Sn2Ge2SeS2Te (space group Pm) / rev-vdW-DF2 / Sn2Ge2Se3Te–Sn2Ge2S3Te mixing energy (Pm endmembers as reference): 9.505 meV atom⁻¹
Sn2Ge2Se2STe (space group Pm) / rSCAN (remark: doubtful: it includes the strain energy of another functional's geometry) / Sn2Ge2Se3Te–Sn2Ge2S3Te mixing energy (Pm endmembers as reference): -3.203 meV atom⁻¹